Calculated properties

transition-state theory with Eckart tunneling on PBE0-D3(BJ)//ωB97X-D3(BJ) gives the addition reaction WO₂Cl₂ + HBr → WO(OH)BrCl₂ in the gas phase (remark: not checked against measurements; part of the path wasn't followed, so the barrier may be higher; may be far slower at low pressure) a log10 rate constant (cm3 molecule-1 s-1, 100 °C, high-P limit) of -16.9, a log10 rate constant (cm3 molecule-1 s-1, 200 °C, high-P limit) of -16.3, a log10 rate constant (cm3 molecule-1 s-1, 300 °C, high-P limit) of -15.8 and a log10 rate constant (cm3 molecule-1 s-1, 400 °C, high-P limit) of -15.4.
a mean-field microkinetic model on r2SCAN+rVV10//rev-vdW-DF2 (worse than guessing on published processes) predicts that thermal ALD of CuAl on Al/Cu-terminated η2-CuAl(001) (axes b < c < a) from [Cu(iPr-amd)]2, then AlCl3, then H2 (doses: 10 Pa for 2 s then 100 Pa for 10 s then 100 Pa for 10 s, with 5 s purges, iPr-amd: N,N'-diisopropylacetamidinate) (remark: this model missed its lab check; growth from the precursor alone may be false; the precursor already loosens a ligand as it lands; the model has no sink for the precursor's carbon, so any that stays limits growth; saturation is unsure, as dense layers rebuild the surface; no growth of CuAl, with solid C favoured; that may be false, as this functional puts deposition too far uphill; not yet steady) has a net Al loading per cycle at T = 400 °C of 0.019 atoms/nm² and a net Cu loading per cycle at T = 400 °C of 0.075 atoms/nm².
r2SCAN-D4//ωB97X-D3(BJ) gives the gas-phase dissociative ionization e⁻ + Ge(NMe2)2 → Ge(NMe2) + NMe2⁺ (rearranged) + 2 e⁻ (remark: not checked against measurements) a thermochemical onset at 0 K of 8.68 eV.
HSE06 ΔSCF on r2SCAN geometries predicts that an O atom (of a hydroxyl; neighbours Ga at 1.96 Å (which has 3 O), Zn at 2.01 Å (5 O), Zn at 2.20 Å (4 O); H at 1.000 Å; 1.0 Å from the defect) at an O vacancy holding two H (charge +2; as one H on metal and a hydroxyl; the missing O was bonded to 2 Ga and 2 Zn; nearest metals Zn at 1.5 Å, Ga at 1.9 Å, Zn at 2.2 Å, Ga at 2.3 Å and Ga at 3.3 Å) in amorphous In-Ga-Zn-O (In:Ga:Zn = 1:3:2) (remark: a learned potential made the glass; without the cell's charged background, about 0.2 eV higher per unit of positive charge) has a XPS chemical shift ΔEb of the O 1s level relative to its mean in the defect-free film of 1.66 eV.
transition-state theory on RPBE//r2SCAN+rVV10 predicts that the etch step (*O)3SiF + COF2(g) → (*O)2SiF2 + *OCOF (COF2 breaking the Si-O back bond) on a-SiO₂ with 4.1 F atoms/nm² (cleavage of the 1.64 Å bond of the Si initially coordinated by F at 1.56 Å and O at 1.61, 1.62 and 1.64 Å, cell area 1.45 nm²) (remark: r2SCAN+rVV10 missed its lab check on barriers; one patch of a glass that a learned potential made; one site of one small amorphous model; the surface is metastable, as it has a lower form) has a log₁₀ of the barrier-crossing rate (s⁻¹ per free site) from the gas phase at 25 °C and 1 Torr of -39.0, a log₁₀ of the barrier-crossing rate (s⁻¹ per free site) from the gas phase at 250 °C and 1 Torr of -22.0 and a log₁₀ of the barrier-crossing rate (s⁻¹ per free site) from the gas phase at 600 °C and 1 Torr of -12.8.
r2SCAN + Boltzmann transport with a constant mean free path predicts that intermetallic YMg₂Cu₉ (P6₃/mmc, no. 194) (structure optimized with r2SCAN) (remark: not checked against measurements) has a transverse orbital magnetoresistance ratio averaged over three axes for field times mean free path of 100 T nm of 11 %, a transverse orbital magnetoresistance ratio averaged over three axes for field times mean free path of 1000 T nm of 180 %, an orbital magnetoresistance with field parallel to current (average of three axes, B times mean free path = 100 T nm) of 5.3 % and an orbital magnetoresistance with field parallel to current (average of three axes, B times mean free path = 1000 T nm) of 58 %.
r2SCAN predicts that a free-standing 0.44 nm diameter [111] nanowire of OsSi (Pm-3m) (6 atoms per repeat, as Os3Si3, 300 K, current along the wire) (remark: not checked against measurements; magnetic here, unlike the bulk, perhaps spuriously) has a ballistic Landauer conductance at μ − EF = -0.2 eV of 3.00 G₀, a ballistic Landauer conductance at μ − EF = -0.1 eV of 3.00 G₀, a ballistic Landauer conductance at μ − EF = +0.1 eV of 3.00 G₀ and a ballistic Landauer conductance at μ − EF = +0.2 eV of 3.26 G₀.
HSE06 gives an O vacancy with added F near the interface of Al2O3 on GaN(0001) (2.7 Å into the amorphous Al2O3 from interface 1, the Ga face, (0001), of GaN against Al2O3) (remark: one site in one model; includes a wider rearrangement of the stack; a lower structure may be missing; not checked against measurements) a F binding energy Eb (free-atom reference, EF at the GaN VBM, positive = bound) of 2.35 eV, a fluorine binding energy referenced to the isolated atom (Fermi energy at the center of the GaN bandgap, positive if favorable) of 3.95 eV and an E_bind(F) (isolated-atom reference, exothermic positive, EF = E_CBM of GaN) of 5.56 eV.
harmonic transition-state theory on optB88-vdW//rev-vdW-DF2 predicts that the elementary step Rh(acac)(CO)₂* → Rh(acac)(CO)* + CO* on the rhodium (211) surface predosed with 5.6 Al per nm² (1.78 nm² cell, acac: acetylacetonate) (remark: the same calculation in rev-vdW-DF2 missed its lab check on clean surfaces' barriers; may be too fast, as any rise to the separated fragments isn't counted) has a log₁₀ of the surface reaction probability per collision from the gas phase at 300 °C of 0.0.
r2SCAN+rVV10 on r2SCAN geometries gives one impact of a neutral 25 eV He atom on a-Si₃N₄ with F and NH (rearranged structure) (perpendicular incidence, target point 0.1 Å from the highest Si, line 0.69 Å from F lying 0.6 Å above the top and 0.10 Å from Si lying 0.8 Å below the top, substrate at 0 K, snapshot at the projectile's force maximum) (remark: not checked against measurements; one trajectory, not a mean; a learned potential made the glass) a P.E. w.r.t. the resting slab and a non-interacting projectile of 11.69 eV.
r2SCAN+rVV10//rev-vdW-DF2 gives the dissociation of adsorbed Si₃H₈ into adsorbed SiH₃SiHSiH₃ and H on the Si-terminated C54-TiSi₂(111) surface precovered with 4.4 CH₃CH(CH₃)O/nm² (supercell area of 1.36 nm²) (remark: the same calculation in rev-vdW-DF2 missed its lab check on clean surfaces' barriers; the layer has a lower arrangement that the search missed; the surface itself rearranges; counts from the reactant's rearranged layer; the top may be too high, as its layer is in a higher form than the reactant's; the search may have missed a lower arrangement of the layer) an ETS relative to the gas-phase reactant of 1.50 eV.
r2SCAN with a full core hole predicts that the mean spectrum of 64 random O atoms in amorphous InGaO_x (In/Ga = 2/1) (undefected, smeared by 1 eV, with the energy correction that puts the ZnO peak at its measured position) (remark: such values missed their lab check; a learned potential made the glass) has a leading-edge position of the O K-edge XAS at σ_abs = 0.25 Mb of 531.83 eV, an O K-edge XAS centroid (528–548 eV) of 538.42 eV, a position of the 1st of 2 absorption peaks at the O K edge of 533.8 eV and a photon energy of O K-edge absorption peak 2 of 2 of 538.4 eV.
RPBE//rev-vdW-DF2 predicts that the reaction SiHF2* → SiF2* + H* on Si/Ti-terminated Ti5Si3(0001) (remark: not checked against measurements; the program warned about an electronic state) has a reaction energy relative to isolated adsorbed species, without coadsorbate interactions of -0.59 eV.
r2SCAN gives the complex formed by a nitrogen substitutional on carbon and the carbon vacancy (N_C–V_C) in 4H-CSi (hexagonal and quasi-cubic C sites, net spin 0 μB at charge +1 and 1 μB at charge 0, metastable configuration at charge 0) (remark: such values missed their lab check) a reorganisation energy λ for q = +1, starting at the q = 0 equilibrium geometry of 0.66 eV, a Huang–Rhys factor S for relaxation in charge state +1 from the geometry of charge state 0 of 19, an effective vibrational energy ħΩ of the charge +1 state along the +1/0 configuration coordinate of 32 meV, a reorganisation energy λ for q = 0, starting at the q = +1 equilibrium geometry of 0.55 eV, a Huang–Rhys factor S for relaxation in charge state 0 from the geometry of charge state +1 of 16 and an effective vibrational energy ħΩ of the charge 0 state along the +1/0 configuration coordinate of 30 meV.
rev-vdW-DF2 predicts that NbBr₅ adsorbed on the N(CH₃)₂-precovered Si-terminated NbSi₂(10-12) surface (3.3 N(CH₃)₂/nm²) (supercell area of 1.53 nm²) (remark: the layer rearranges into a higher form than its reference, and a lower one may exist; it may split as it lands; the search may have missed a lower arrangement of the layer) has a shortest Nb–Si bond length between adsorbate and surface of 2.57 angstrom, a shortest Br–Nb bond length between adsorbate and surface of 2.81 angstrom, a shortest Br–Si bond length between adsorbate and surface of 2.51 angstrom and a longest Nb–Br bond in the adsorbed species of 2.79 angstrom.
r2SCAN+rVV10 predicts that the reaction Ga(C2H5)3(g) → Ga(C2H5)2* + C2H5* (dissociative adsorption; Ga(C2H5)2 goes to the Sb atom and C2H5 to the Ga atom) at two bonded surface atoms (bare Ga and bare Sb) on clean GaSb(110) (1.58 nm² cell) (remark: not checked against measurements) has an E_ads of the unreacted molecule (negative = bound) of -1.17 eV and an energy change on going from the separated reactants to the product of -1.44 eV.